Simulation summary

2H-NbS2 (space group P63/mmc) by LDA -> density of states within about 0.2 eV of the Fermi level 0.856 states/eV per atom
ZrGaAl2 (space group I4/mmm), at 5 GPa by WC -> density of states within about 0.2 eV of the Fermi level 0.306 states/eV per atom, mean Fermi velocity 6.687 10⁵ m/s
hexagonal AuBNb (space group P-62m), using the NbNiB cell parameters by WC -> density of states within about 0.2 eV of the Fermi level 0.477 states/eV per atom
SnPb6Si (space group P3m1) by HSEsol -> density of states within about 0.2 eV of the Fermi level 0.225 states/eV per atom
tetragonal La2OSn2Y2 (space group I4/mmm) by LDA -> density of states within about 0.2 eV of the Fermi level 1.033 states/eV per atom
tetragonal CuMgZn2 (space group P4/mmm) by HSE06 -> density of states within about 0.2 eV of the Fermi level 0.208 states/eV per atom, mean Fermi velocity 11.72 10⁵ m/s
monoclinic Nb5Ti (space group C2/m) by HSE06 -> density of states within about 0.2 eV of the Fermi level 1.129 states/eV per atom
cubic MoV3 (space group Fm-3m) by HSE06 -> density of states within about 0.2 eV of the Fermi level 1.132 states/eV per atom, mean Fermi velocity 5.212 10⁵ m/s
hexagonal ordered Ba0.5Ca0.5 (space group P63/mmc) by GGA-PBEsol -> density of states within about 0.2 eV of the Fermi level 1.233 states/eV per atom, mean Fermi velocity 2.511 10⁵ m/s, Drude plasma energy (mean over directions) 2.412 eV, Drude plasma energy (in the basal plane) 2.360 eV, Drude plasma energy (along c) 2.513 eV, resistivity times mean free path, ρλ (mean over directions) 28.63 10⁻¹⁶ Ω m²
CrB-type BNb, +4.5% (010) biaxial strain by r²SCAN -> density of states within about 0.2 eV of the Fermi level 0.225 states/eV per atom, mean Fermi velocity 5.376 10⁵ m/s, energy relative to the unstrained cell 82.76 meV/atom, mean in-plane stress, positive in tension 23.89 GPa
CrB-type GeY by LDA -> density of states within about 0.2 eV of the Fermi level 0.486 states/eV per atom, mean Fermi velocity 4.748 10⁵ m/s
rhombohedral BaPdZn2 (space group R-3m) by optB88-vdW -> density of states within about 0.2 eV of the Fermi level 0.599 states/eV per atom, mean Fermi velocity 5.010 10⁵ m/s, shear modulus (Hill average) 20.46 GPa, Young's modulus (Hill average) 54.82 GPa, elastic constant C11 104.6 GPa, elastic constant C12 50.22 GPa
tetragonal CuMgPd2 (space group P4/mmm), using the MgPtPd2 cell parameters by HSE06 -> density of states within about 0.2 eV of the Fermi level 0.288 states/eV per atom, mean Fermi velocity 8.792 10⁵ m/s
WGe (space group P4/nmm) by GW (G0W0 from PBEsol) -> density of states within about 0.2 eV of the Fermi level 0.175 states/eV per atom, mean Fermi velocity 4.645 10⁵ m/s
Hf2Ti2P (space group P-3m1) by LAK (remark: doubtful: the average over energy may be far from the value at the Fermi level itself, and can even change the other way) -> density of states within about 0.2 eV of the Fermi level 0.790 states/eV per atom
trigonal Co2Ge2ScZn (space group P-3m1) by HSE06 -> density of states within about 0.2 eV of the Fermi level 0.387 states/eV per atom
tetragonal Al4CaZn3 (space group P4/mmm) by GGA-PBEsol -> density of states within about 0.2 eV of the Fermi level 0.308 states/eV per atom, shear modulus (Hill average) 39.78 GPa, Young's modulus (Hill average) 100.4 GPa, elastic constant C11 117.1 GPa, elastic constant C12 35.38 GPa, elastic constant C13 54.04 GPa
ScCu4Al (space group F-43m) by GGA-PBEsol -> density of states within about 0.2 eV of the Fermi level 0.176 states/eV per atom, shear modulus (Hill average) 65.45 GPa, Young's modulus (Hill average) 169.3 GPa, elastic constant C11 201.4 GPa, elastic constant C12 104.1 GPa, elastic constant C44 79.84 GPa
tetragonal LaNPt (space group P42/mmc) by optB88-vdW -> density of states within about 0.2 eV of the Fermi level 0.493 states/eV per atom
orthorhombic GaInSrZn2 (space group Imm2) by HISS -> density of states within about 0.2 eV of the Fermi level 0.311 states/eV per atom
tetragonal AlAsP4Sb4 (space group I-4m2) by r2SCAN+rVV10 -> density of states within about 0.2 eV of the Fermi level 0.331 states/eV per atom
tetragonal ordered Hf0.5Zr1.5Pd (space group P4mm) by r2SCAN+SOC -> density of states within about 0.2 eV of the Fermi level 0.659 states/eV per atom
CsCl-type CoSi (space group Pm-3m), -0.5% uniaxial strain along [001] by HSE12s -> density of states within about 0.2 eV of the Fermi level 0.116 states/eV per atom, spin polarisation near the Fermi level 37.15 %, largest spin moment on one atom 1.193 μB, energy relative to the unstrained cell 0.104 meV/atom, uniaxial stress, positive in tension -0.852 GPa
Sc2MoAl2Ga (space group C2/m) by HSE06 -> density of states within about 0.2 eV of the Fermi level 0.520 states/eV per atom